Computed values

crystal; space group; case; theory; computed Eg (direct) [eV]; lab value
chalcopyrite silver thiogallate(110) slab; I-42d; 6.0 Å thin film; PBE0@PBE; 3.760; bulk AgGaS2 (I-42d): band gap = 2.73 eV
InOCl (indium oxychloride); Pmmn; ultrathin sheet, 2 monolayers; HSE06; 4.248; -